Calculated properties

[DFT (PBEsol)] 0.95 µm GaP film with a doping density of 1 × 10^15 cm^-3: energy above the parent binary compounds = 0.0 meV atom⁻¹
[DFT (PBEsol)] 1.22 µm AlGaAs₂ film with a doping density of 1 × 10^15 cm^-3: energy above the parent binary compounds = 4.4 meV atom⁻¹